Computed values

Q: What does rev-vdW-DF2//r2SCAN+rVV10 give for the reaction Mo(cht)(CO)3 → Mo(cht)(CO)2* + CO (Mo(cht)(CO)3 = tricarbonyl(cycloheptatriene)molybdenum) on amorphous SiO2 film surface with an areal OH density of 4.1/nm² (1.45 nm² supercell) (remark: r2SCAN+rVV10 missed its lab check on barriers; one patch of a glass that a learned potential made; the slab has a lower form)?
A: The activation barrier (from the adsorbed state) is 1.86 eV and the transition-state energy (relative to the separated reactants) is 0.83 eV.

Q: What does B2GP-PLYP-D3(BJ)//ωB97X-D3(BJ) give for Cl⁺ fragment ion production via e⁻ + BiCl2 → BiCl + Cl⁺ + 2e⁻ in the gas phase (remark: not checked against measurements)?
A: The thermochemical threshold energy at 0 K is 15.60 eV.